low-density amorphous InGaZnO4 (5.24 g/cm³), Ga atom (bonded to 5 O; to 4 O without the defect; 2.52 Å from the defect) at interstitial H (charge -1; as a hydroxyl; nearest metals Ga at 2.5 Å, Ga at 2.7 Å, In at 2.7 Å, Ga at 3.3 Å and Zn at 3.3 Å) / LAK on r2SCAN geometries (remark: such values missed their lab check; a learned potential made the glass; metals trap two of the electrons, and in HSE06 such forms are almost never as stable as charge +1; includes a lasting rearrangement of the glass) / quadrupole interaction constant C_Q of the ⁷¹Ga nucleus -3.4 MHz